First-principles data

When Sr3CuGe2 in Pnma is calculated with r²SCAN, the ωp is 1.84 eV, the rms Fermi velocity ⟨v_F²⟩^(1/2) is 2.47 ×10⁵ m/s, the interconnect figure of merit ρλ is 41.3 ×10⁻¹⁶ Ω m², the lowest Drude plasma frequency is 0.63 eV, the largest principal value of ωp is 3.03 eV and the figure of merit ρλ along the optimal transport axis is 16.3 ×10⁻¹⁶ Ω m². We ran r²SCAN on trigonal Sr₂Pd₉Sn₄ in P-3m1, No. 164 and found that its ωp is 4.86 eV, its rms Fermi velocity ⟨v_F²⟩^(1/2) is 6.35 ×10⁵ m/s, its interconnect figure of merit ρλ is 14.3 ×10⁻¹⁶ Ω m², its lowest Drude plasma frequency is 3.36 eV, its largest principal value of ωp is 5.46 eV and its figure of merit ρλ along the optimal transport axis is 11.5 ×10⁻¹⁶ Ω m². We ran r²SCAN on monoclinic Sc₆CSe₃S₂ in C2/m, No. 12 and found that its ωp is 3.46 eV, its rms Fermi velocity ⟨v_F²⟩^(1/2) is 4.42 ×10⁵ m/s, its interconnect figure of merit ρλ is 18.7 ×10⁻¹⁶ Ω m², its lowest Drude plasma frequency is 2.69 eV, its largest principal value of ωp is 3.80 eV and its figure of merit ρλ along the optimal transport axis is 15.4 ×10⁻¹⁶ Ω m². When orthorhombic Ba₂Cu₃Zn in Fmmm, No. 69 is calculated with r²SCAN, the ωp is 4.02 eV, the rms Fermi velocity ⟨v_F²⟩^(1/2) is 4.91 ×10⁵ m/s, the interconnect figure of merit ρλ is 16.6 ×10⁻¹⁶ Ω m², the lowest Drude plasma frequency is 3.19 eV, the largest principal value of ωp is 4.43 eV and the figure of merit ρλ along the optimal transport axis is 14.7 ×10⁻¹⁶ Ω m². We ran r²SCAN on tetragonal Ca₂CuAu₃Sn₄ in P-4m2, No. 115 and found that its ωp is 5.33 eV, its rms Fermi velocity ⟨v_F²⟩^(1/2) is 8.38 ×10⁵ m/s, its interconnect figure of merit ρλ is 15.0 ×10⁻¹⁶ Ω m², its lowest Drude plasma frequency is 5.14 eV, its largest principal value of ωp is 5.42 eV and its figure of merit ρλ along the optimal transport axis is 14.1 ×10⁻¹⁶ Ω m². When MnTeSe4 in P2/m is calculated with r²SCAN+rVV10, the ωp is 1.99 eV, the rms Fermi velocity ⟨v_F²⟩^(1/2) is 3.76 ×10⁵ m/s, the interconnect figure of merit ρλ is 50.1 ×10⁻¹⁶ Ω m², the lowest Drude plasma frequency is 1.63 eV, the largest principal value of ωp is 2.46 eV and the figure of merit ρλ along the optimal transport axis is 35.1 ×10⁻¹⁶ Ω m². We ran r²SCAN on tetragonal NiAu₃ in P4/mmm, No. 123 and found that its ωp is 3.38 eV, its rms Fermi velocity ⟨v_F²⟩^(1/2) is 5.90 ×10⁵ m/s, its interconnect figure of merit ρλ is 29.1 ×10⁻¹⁶ Ω m², its lowest Drude plasma frequency is 3.03 eV, its largest principal value of ωp is 3.54 eV and its figure of merit ρλ along the optimal transport axis is 25.4 ×10⁻¹⁶ Ω m². When tetragonal ZrCrAl₆ in P4/mmm, No. 123 is calculated with r²SCAN, the ωp is 4.21 eV, the rms Fermi velocity ⟨v_F²⟩^(1/2) is 5.73 ×10⁵ m/s, the interconnect figure of merit ρλ is 17.0 ×10⁻¹⁶ Ω m², the lowest Drude plasma frequency is 3.48 eV, the largest principal value of ωp is 4.53 eV and the figure of merit ρλ along the optimal transport axis is 15.1 ×10⁻¹⁶ Ω m². When orthorhombic Pd₆SiBi₂ in Immm, No. 71 is calculated with r²SCAN, the ωp is 4.68 eV, the rms Fermi velocity ⟨v_F²⟩^(1/2) is 6.77 ×10⁵ m/s, the interconnect figure of merit ρλ is 16.5 ×10⁻¹⁶ Ω m², the lowest Drude plasma frequency is 3.64 eV, the largest principal value of ωp is 5.96 eV and the figure of merit ρλ along the optimal transport axis is 10.9 ×10⁻¹⁶ Ω m². When orthorhombic LaNi₂GaN in Cmcm, No. 63 is calculated with r²SCAN, the ωp is 3.03 eV, the rms Fermi velocity ⟨v_F²⟩^(1/2) is 3.16 ×10⁵ m/s, the interconnect figure of merit ρλ is 18.1 ×10⁻¹⁶ Ω m², the lowest Drude plasma frequency is 2.68 eV, the largest principal value of ωp is 3.34 eV and the figure of merit ρλ along the optimal transport axis is 16.0 ×10⁻¹⁶ Ω m². We ran r²SCAN on hexagonal Y₂VB₆ in P6/mmm, No. 191 and found that its ωp is 3.20 eV, its rms Fermi velocity ⟨v_F²⟩^(1/2) is 4.56 ×10⁵ m/s, its interconnect figure of merit ρλ is 23.7 ×10⁻¹⁶ Ω m², its lowest Drude plasma frequency is 2.99 eV, its largest principal value of ωp is 3.30 eV and its figure of merit ρλ along the optimal transport axis is 21.4 ×10⁻¹⁶ Ω m². We ran r²SCAN on hexagonal SmNiZn in P-62m, No. 189 and found that its ωp is 3.62 eV, its rms Fermi velocity ⟨v_F²⟩^(1/2) is 3.64 ×10⁵ m/s, its interconnect figure of merit ρλ is 15.0 ×10⁻¹⁶ Ω m², its lowest Drude plasma frequency is 3.05 eV, its largest principal value of ωp is 4.56 eV and its figure of merit ρλ along the optimal transport axis is 9.55 ×10⁻¹⁶ Ω m². When tetragonal Hf₄VBi₂ in I4/mcm, No. 140 is calculated with r²SCAN, the ωp is 2.13 eV, the rms Fermi velocity ⟨v_F²⟩^(1/2) is 2.26 ×10⁵ m/s, the interconnect figure of merit ρλ is 28.8 ×10⁻¹⁶ Ω m², the lowest Drude plasma frequency is 1.38 eV, the largest principal value of ωp is 3.13 eV and the figure of merit ρλ along the optimal transport axis is 12.8 ×10⁻¹⁶ Ω m². We ran r²SCAN on tetragonal TaNi₉Sn₂ in P4/mmm, No. 123 and found that its ωp is 2.02 eV, its rms Fermi velocity ⟨v_F²⟩^(1/2) is 2.42 ×10⁵ m/s, its interconnect figure of merit ρλ is 30.9 ×10⁻¹⁶ Ω m², its lowest Drude plasma frequency is 1.23 eV, its largest principal value of ωp is 2.31 eV and its figure of merit ρλ along the optimal transport axis is 24.3 ×10⁻¹⁶ Ω m². When orthorhombic Mo₂CoRh₅ in Amm2, No. 38 is calculated with r²SCAN, the ωp is 2.72 eV, the rms Fermi velocity ⟨v_F²⟩^(1/2) is 2.27 ×10⁵ m/s, the interconnect figure of merit ρλ is 18.7 ×10⁻¹⁶ Ω m², the lowest Drude plasma frequency is 2.32 eV, the largest principal value of ωp is 3.13 eV and the figure of merit ρλ along the optimal transport axis is 14.5 ×10⁻¹⁶ Ω m². When monoclinic Au₄Zn₅ in C2/m, No. 12 is calculated with r²SCAN, the ωp is 7.95 eV, the rms Fermi velocity ⟨v_F²⟩^(1/2) is 12.3 ×10⁵ m/s, the interconnect figure of merit ρλ is 9.91 ×10⁻¹⁶ Ω m², the lowest Drude plasma frequency is 7.74 eV, the largest principal value of ωp is 8.18 eV and the figure of merit ρλ along the optimal transport axis is 9.41 ×10⁻¹⁶ Ω m². When monoclinic TiPd₈Al₂ in C2/m, No. 12 is calculated with r²SCAN, the ωp is 3.48 eV, the rms Fermi velocity ⟨v_F²⟩^(1/2) is 3.70 ×10⁵ m/s, the interconnect figure of merit ρλ is 16.8 ×10⁻¹⁶ Ω m², the lowest Drude plasma frequency is 3.08 eV, the largest principal value of ωp is 3.81 eV and the figure of merit ρλ along the optimal transport axis is 15.1 ×10⁻¹⁶ Ω m². When tetragonal germanium monoarsenide is calculated with r²SCAN, the ωp is 7.93 eV, the rms Fermi velocity ⟨v_F²⟩^(1/2) is 14.5 ×10⁵ m/s, the interconnect figure of merit ρλ is 11.8 ×10⁻¹⁶ Ω m², the lowest Drude plasma frequency is 2.80 eV, the largest principal value of ωp is 9.50 eV and the figure of merit ρλ along the optimal transport axis is 8.23 ×10⁻¹⁶ Ω m². When tetragonal BaPd₂In₂ in P4/nmm, No. 129 is calculated with r²SCAN, the ωp is 4.21 eV, the rms Fermi velocity ⟨v_F²⟩^(1/2) is 5.64 ×10⁵ m/s, the interconnect figure of merit ρλ is 16.7 ×10⁻¹⁶ Ω m², the lowest Drude plasma frequency is 3.00 eV, the largest principal value of ωp is 4.70 eV and the figure of merit ρλ along the optimal transport axis is 13.1 ×10⁻¹⁶ Ω m². We ran r²SCAN on monoclinic La₅Rh₂Au₅ in C2/m, No. 12 and found that its ωp is 2.92 eV, its rms Fermi velocity ⟨v_F²⟩^(1/2) is 3.84 ×10⁵ m/s, its interconnect figure of merit ρλ is 23.9 ×10⁻¹⁶ Ω m², its lowest Drude plasma frequency is 2.38 eV, its largest principal value of ωp is 3.40 eV and its figure of merit ρλ along the optimal transport axis is 18.1 ×10⁻¹⁶ Ω m². We ran r²SCAN on tetragonal LaTi₂Co₂ in I4/mmm, No. 139 and found that its ωp is 3.63 eV, its rms Fermi velocity ⟨v_F²⟩^(1/2) is 3.27 ×10⁵ m/s, its interconnect figure of merit ρλ is 12.9 ×10⁻¹⁶ Ω m², its lowest Drude plasma frequency is 2.90 eV, its largest principal value of ωp is 3.94 eV and its figure of merit ρλ along the optimal transport axis is 11.4 ×10⁻¹⁶ Ω m². We ran r²SCAN+rVV10 on tetragonal LaPd₄Bi₄ in I4/m, No. 87 and found that its ωp is 3.18 eV, its rms Fermi velocity ⟨v_F²⟩^(1/2) is 4.33 ×10⁵ m/s, its interconnect figure of merit ρλ is 23.3 ×10⁻¹⁶ Ω m², its lowest Drude plasma frequency is 2.73 eV, its largest principal value of ωp is 3.94 eV and its figure of merit ρλ along the optimal transport axis is 17.3 ×10⁻¹⁶ Ω m². We ran r²SCAN on hexagonal Ni₂InSi in P6₃/mmc, No. 194 and found that its ωp is 5.45 eV, its rms Fermi velocity ⟨v_F²⟩^(1/2) is 7.76 ×10⁵ m/s, its interconnect figure of merit ρλ is 13.3 ×10⁻¹⁶ Ω m², its lowest Drude plasma frequency is 3.80 eV, its largest principal value of ωp is 6.10 eV and its figure of merit ρλ along the optimal transport axis is 11.0 ×10⁻¹⁶ Ω m². When orthorhombic RaCuAmS₃ in Cmcm, No. 63 is calculated with r²SCAN, the ωp is 1.34 eV, the rms Fermi velocity ⟨v_F²⟩^(1/2) is 1.99 ×10⁵ m/s, the interconnect figure of merit ρλ is 59.0 ×10⁻¹⁶ Ω m², the lowest Drude plasma frequency is 0.41 eV, the largest principal value of ωp is 1.91 eV and the figure of merit ρλ along the optimal transport axis is 30.0 ×10⁻¹⁶ Ω m².